When gamma′-Pt3Al (relaxed using the r2SCAN functional) is calculated with PBEsol + Boltzmann transport with a constant mean free path (remark: the same calculation in r2SCAN missed its lab check; the lattice has imaginary phonons at 295 K in one or more functionals), the ordinary RH (295 K, B → 0) is 1.94 ×10⁻¹⁰ m³/C.
When an O atom (bonded to 1 Ga and 2 Zn; 2.72 Å from the defect) at interstitial H (charge -1; as H on metal; nearest metals Zn at 1.6 Å, Zn at 2.0 Å, Zn at 2.5 Å, Zn at 2.7 Å and Zn at 3.1 Å) in amorphous In-Ga-Zn oxide (In:Ga:Zn = 1:1:4) is calculated with DFT-r2SCAN (remark: not checked against measurements; a learned potential made the glass; usually not the lowest form at this charge; without the cell's charged background, about 0.2 eV higher per unit of positive charge; with the core hole its sign may differ), the initial-state O 1s core-level binding energy shift relative to the O average in the defect-free film is -0.40 eV and the O 1s binding energy shift in the initial-state approximation, relative to the same atom without the defect is -0.16 eV.
We ran r²SCAN+rVV10 + harmonic transition-state theory on rescaled rev-vdW-DF2 geometries and vibrations on inward migration of fluorine at the Al/Sc-terminated (111) surface of Al3Sc (F at 1.1 at./nm², from its strongest binding site on the surface to its strongest within 2.15 Å below it) (remark: not checked against measurements) and found that its decimal logarithm of the rate constant k in reciprocal seconds at 200 °C is -10.2, its decimal logarithm of the rate constant k in reciprocal seconds at 300 °C is -6.2 and its decimal logarithm of the rate constant k in reciprocal seconds at 400 °C is -3.4.
When an O atom (bonded to 1 In and 2 Ga; 2.62 Å from the defect) at an O vacancy holding one H (charge +1; as H on metal; the missing O was bonded to 1 In, 1 Ga and 2 Zn; nearest metals Ga at 1.9 Å, In at 2.3 Å, Zn at 2.6 Å, Zn at 3.1 Å and In at 3.6 Å) in InGaZnO4 in the amorphous state is calculated with HSE06 on r²SCAN geometries (remark: such values missed their lab check; a learned potential made the glass; includes a lasting rearrangement of the glass), the ¹⁷O C_Q is 4.92 MHz.
When an O atom (bonded to 2 Ga and 1 Zn; 3.19 Å from the defect) at interstitial H (charge -1; as a hydroxyl; nearest metals Ga at 2.3 Å, Zn at 2.4 Å, Ga at 2.5 Å, Ga at 2.6 Å and Ga at 2.7 Å) in amorphous Ga-Zn oxide (Ga:Zn = 5:1) is calculated with DFT-r2SCAN (remark: such values missed their lab check; a learned potential made the glass; metals trap two of the electrons, and in HSE06 such forms are almost never as stable as charge +1; includes a lasting rearrangement of the glass), the ¹⁷O C_Q is 4.35 MHz and the quadrupole asymmetry parameter η is 0.50.
When the reaction CF3COOH → O2CCF3* + H* on amorphous HfO2 with 6.7 OH per nm² (1.19 nm² cell, gas at 10 Pa) is calculated with transition-state theory on r²SCAN+rVV10 (remark: this method missed its lab check on sticking probabilities; no saddle was found; one patch of a glass that a learned potential made; other bonds change too; the product can fall back, so it assumes a further step that takes 1 s), the lg(r_net / s⁻¹) per site, competing pathways excluded, T = 150 °C is 4.4, the lg(r_net / s⁻¹) per site, competing pathways excluded, T = 250 °C is 3.0, the lg(r_net / s⁻¹) per site, competing pathways excluded, T = 350 °C is 0.3 and the lg(r_net / s⁻¹) per site, competing pathways excluded, T = 450 °C is -1.7.
When the gas-phase dissociation TiCl3(OEt) → TiCl3 + OEt is calculated with PBE0-D3(BJ)//ωB97X-D3(BJ) (remark: not checked against measurements; a structure keeps a stray imaginary mode), the dissociation energy at 0 K is 3.89 eV.
When a Zn atom (neighbours O at 1.98, 1.98, 2.00 and 2.27 Å; nearest metal Ga at 2.83 Å; 2.04 Å from the defect) at an O vacancy (charge +1; the missing O was bonded to 1 In and 2 Zn; nearest metals Zn at 2.0 Å, Zn at 2.3 Å, In at 2.3 Å, Ga at 3.3 Å and Ga at 3.5 Å) in amorphous In-Ga-Zn oxide (In:Ga:Zn = 1:1:2) is calculated with HSE06 on r²SCAN geometries (remark: not checked against measurements; a learned potential made the glass; it may ionize in a larger cell; the isotropic part lacks core polarization; this form is never the stable one in HSE06), the a_iso(⁶⁷Zn) is 68.2 MHz, the ⁶⁷Zn hyperfine principal value (smallest in magnitude) is 66.4 MHz, the zinc-67 principal hyperfine parameter A of intermediate magnitude is 67.2 MHz and the principal value of A(⁶⁷Zn) with the largest magnitude is 70.9 MHz.
We ran DFT (LDA) on tetragonal (P42/nmc) ZrO2 with Zn on 6.25% of the cation sites and compensating vacancies on 3.12% of the O sites (stress-free, one quasi-random Zr30Zn2O62 cell) (remark: the same calculation in r2SCAN+rVV10 missed its lab check) and found that its orientationally averaged static dielectric constant, clamped cell is 37.9, its minimum principal value of the static relative permittivity tensor at fixed strain is 22.0, its intermediate principal static dielectric constant at constant strain is 43.4 and its largest principal low-frequency dielectric constant, clamped (fixed strain) is 48.3.
When a Zn atom (bonded to 4 O; 3.92 Å from the defect) at interstitial H (charge -1; as H on metal; nearest metals Zn at 1.6 Å, Zn at 1.8 Å, Zn at 2.3 Å, Zn at 3.1 Å and In at 3.3 Å) in amorphous indium-zinc oxide (1:2 In:Zn) is calculated with DFT-r2SCAN (remark: such values missed their lab check; a learned potential made the glass; usually not the lowest form at this charge; includes a lasting rearrangement of the glass), the ⁶⁷Zn quadrupole coupling C_Q (eQV_zz/h) is -22.8 MHz and the quadrupole asymmetry parameter η is 0.37.
When the reaction MoCl5 → MoCl4* + Cl* at a full inhibitor layer of pivalic acid (bound by tBuCOOH → C5H9O* + O* + ½ H2; 2.6 per nm²), less one molecule per cell, on bare Mo(110) slab (1.54 nm² surface unit cell, gas-phase pressure of 10 Pa) is calculated with transition-state theory on r²SCAN+rVV10 (remark: not checked against measurements; an upper limit; with estimated vibrations), the log10 γ (γ = reaction probability per collision) at 400 °C is 0.0.
We ran RPBE-D3//r²SCAN+rVV10 on CF3COOH on hydroxylated anatase TiO2(001) with 4.7 terminal OH per nm² (molecular adsorption, coverage 0.78 nm⁻²) (remark: not checked against measurements; the real surface's reconstruction is left out) and found that its adsorption energy (negative if bound) is -0.71 eV.
When CH3CHCH2 on Ru(0001) is calculated with r²SCAN+rVV10//rev-vdW-DF2 (remark: the same calculation in rev-vdW-DF2 missed its lab check), the adsorption energy E_ads (negative = bound) is -1.74 eV and the formation energy (reference species: CH4(g), H2(g)) is 1.43 eV.
We ran r²SCAN+rVV10 on the reaction B-N + H2 → B-H + H-N of one molecule with one B-N bond in sp²-bonded amorphous phase of BN (one bond chosen as representative, 1.46 Å long, coordination 3 N at the attacked B and 3 B at the leaving N, angles to the bond at that N 119° and 129°) (remark: not checked against measurements; the glass is a bond-switching model) and found that its pre-reaction complex (PRC) formation energy from the free gas molecule and the empty glass host is -0.16 eV.
We ran DFT-r2SCAN on a Ga atom (bonded to 4 O; 2.68 Å from the defect) at interstitial H (charge +1; as a hydroxyl; nearest metals Ga at 2.3 Å, Ga at 2.6 Å, Ga at 2.6 Å, Ga at 2.7 Å and Ga at 2.9 Å) in amorphous indium-gallium oxide (1:5 In:Ga) (remark: not checked against measurements; a learned potential made the glass; without the cell's charged background, about 0.2 eV higher per unit of positive charge; with the core hole its sign may differ) and found that its initial-state Ga 1s core-level binding energy shift relative to the Ga average in the defect-free film is 0.06 eV and its Ga 1s binding energy shift in the initial-state approximation, relative to the same atom without the defect is 0.13 eV.
We ran PBE0-D3(BJ) on gaseous SnMe3(NHMe) and found that its molecular dipole is 0.96 D, its highest occupied molecular orbital eigenvalue, ε_HOMO is -6.08 eV, its theoretical ε_LUMO − ε_HOMO is 5.69 eV, its zero-point vibrational correction is 423.3 kJ/mol, its standard entropy S° at 298 K is 455 J/(mol K) and its wavenumber of the strongest IR-active mode in the harmonic approximation is 777 cm-1.